trigonal FeIr₂ (112̄0) surface [P3̄m1], 4.0 Å film
functional: r2SCAN
WF: 4.77 eV

cubic Ti₈Mo₄Ni₃Rh [Pm3̄m]
functional: PET-OMat-S (machine-learned potential)
average volume per atom: 14.7 A^3/atom

chalcopyrite cadmium silicon arsenide
functional: r2SCAN
a: 5.920 angstrom
unit cell dimension c: 10.94 angstrom
observed: a = 5.884, c = 10.882 Å (chalcopyrite, 298 K)

rhombohedral Li₂AgBiCl₆ [R3], neutral chlorine vacancy defect (site 1 of 2), 30-atom cell
functional: r2SCAN+D3(BJ)
cell spin magnetic moment: 1 μB
largest single-site spin moment (m_max): 0.360 μB

monoclinic CdAt₃ [C2], neutral astatine vacancy defect (site 2 of 4), 32-atom cell
functional: HSE06
calculated max. energy gap near E_F: 2.053 eV
cell spin magnetic moment: 1 μB
largest single-site spin moment (m_max): 0.207 μB

cubic Li₂MgIn [Fm3̄m], sodium dopant on a lithium site, 1 in 16
functional: PBEsol
electronic density of states near the Fermi level (within about 0.4 eV): 0.308 states/eV per atom

tetragonal Rh₄CuZnGa₂ [P4/mmm], indium dopant on a gallium site (site 2 of 2), 1 in 8
functional: r2SCAN
electronic density of states near the Fermi level (within about 0.4 eV): 0.591 states/eV per atom

tetragonal Ga₃S₄ [I4₁/amd], neutral hydrogen interstitial, 28-atom cell, S-rich
functional: r2SCAN
remark: doubtful: it includes the strain energy of another functional's geometry
energy of formation: 0.64 eV

Rh2Al5 [P63/mmc], Cd substituting for Al (next to 6 Al and 6 Rh), 1 in 20
functional: optB88-vdW
electronic density of states near the Fermi level (within about 0.4 eV): 0.255 states/eV per atom

θ-tantalum mononitride, barium dopant on a tantalum site, 1 in 18
functional: BEEF-vdW
electronic density of states near the Fermi level (within about 0.4 eV): 0.198 states/eV per atom

W2Mo7Pt3 [Pm], neutral Pt-on-W antisite, 24-atom cell, from the pure elements
functional: optB88-vdW
remark: doubtful: it includes the strain energy of another functional's geometry
energy of formation: -0.86 eV

monoclinic PtPdS₄ [P2₁/c], neutral sulfur vacancy defect (next to 2 Pd and 1 S), 24-atom cell
functional: HSE06
calculated E_gap (HOMO-LUMO): 0.653 eV

TlPS3 [Immm], (110) surface, 20.5 Å film
functional: PBEsol
calculated E_g^dir: 1.592 eV

hexagonal Ca₃InO (112̄0) surface [P6₃/mmc], 13.7 Å film
functional: PBEsol
WF: 3.29 eV

trigonal MgZn₂S₂Te [P3m1]
functional: r2SCAN
a: 4.059 angstrom
unit cell dimension c: 9.896 angstrom

monoclinic Pd₃NiSi₄ [Pm], neutral palladium vacancy defect (site 2 of 3), 32-atom cell
functional: r2SCAN
electronic density of states near the Fermi level (within about 0.4 eV): 0.279 states/eV per atom

MgCdS2 [P-4m2], neutral Cd-on-S antisite, 32-atom cell, from the pure elements
functional: PBEsol
energy of formation: 5.12 eV

La2AgCu [Pmc21]
functional: BEEF-vdW
electronic density of states near the Fermi level (within about 0.2 eV): 0.846 states/eV per atom

Ti3MoPt [Cmcm], (001) surface, 4.4 Å film
functional: HSE06
electronic density of states near the Fermi level (within about 0.2 eV): 0.683 states/eV per atom

RhTeBr, S substituting for Br in a sheet, 1 in 12
functional: r2SCAN
cell spin magnetic moment: 1 μB
largest single-site spin moment (m_max): 0.292 μB

rhombohedral Cu₃AgGa₄O₈ [R3̄m]
functional: MACE-MPA-0 (machine-learned potential)
average volume per atom: 11.8 A^3/atom

Ca8Rh [Fm-3m]
functional: r2SCAN+SOC
enthalpy of formation: -0.14 eV atom⁻¹

orthorhombic Mg₈Pd₂Sn₃ (100) surface [Cmmm], 8.7 Å film
functional: PET-OMat-S (machine-learned potential)
surface formation energy: 0.46 J/m2

tetragonal ordered Mg₀.₆₂₅Cd₀.₃₇₅S [P4̄], neutral magnesium self-interstitial, 32-atom cell
functional: PBEsol
calculated max. energy gap near E_F: 1.559 eV
calculated E_gap (HOMO-LUMO): 0.185 eV

hexagonal iridium monoboride (IrB) [P6̄m2], (112̄0) surface, 10.6 Å film
functional: SOGGA
WF: 5.36 eV

monoclinic Mg₃S₂Se [Cc], neutral magnesium vacancy defect (site 3 of 3), 48-atom cell
functional: rVV10+SOC
cell spin magnetic moment: 1.981 μB
largest single-site spin moment (m_max): 0.378 μB
largest magnitude of the atomic orbital moment μ_L: 0.044 μB

TiV2 [P63/mmc], (10-10) surface, 8.7 Å film
functional: r2SCAN
⟨d_NN⟩: 2.512 angstrom
film thickness t from the outermost nuclear positions: 7.054 angstrom
shortest nearest-neighbor distance: 2.148 angstrom

monoclinic zinc diarsenide, platinum dopant on a zinc site (site 2 of 2), 1 in 8
functional: r2SCAN
a: 9.101 angstrom
unit-cell edge length b: 7.726 angstrom
unit cell dimension c: 8.109 angstrom
average nearest-neighbor distance at the 4-coordinate dopant site: 2.431 angstrom
per-atom volume change ΔV/V_0: -0.462 %

Sc4In2AlN7 [Imm2], neutral N vacancy (site 4 of 7), 28-atom cell
functional: optB88-vdW
calculated max. energy gap near E_F: 1.021 eV
calculated E_gap (HOMO-LUMO): 0.000 eV

Cs2Hg2Br2I3Cl [Pm]
functional: PBEsol
enthalpy of formation: -1.09 eV atom⁻¹

monoclinic PtPd₃P (100) surface [C2/m], 10.9 Å film
functional: HSE06
remark: doubtful: it includes the strain energy of another functional's geometry
surface formation energy: 1.39 J/m2

rhombohedral MgCd₃S₂Se₂ [R3m], sodium dopant on a magnesium site, 1 in 4
functional: r2SCAN
a: 4.212 angstrom
unit cell dimension c: 41.69 angstrom
average nearest-neighbor distance at the 4-coordinate dopant site: 2.692 angstrom
per-atom volume change ΔV/V_0: 1.053 %